DFT results

Ba2Sb3AsP2 (P1) by DFT (PBEsol) -> density of states N(E) averaged over approximately E_F ± 0.2 eV 0.066 states/eV per atom
Nb3WC2N2 (P3m1) by SCAN -> formation energy from the elements -0.7 eV/atom
PSF3 (Pmn21) by vdW-DF-cx -> m_h* (harmonic average over directions) 2.422 m₀
Fe2PdPt6 (C2/m) by SevenNet-0 (machine-learned potential) -> bulk modulus K 208 GPa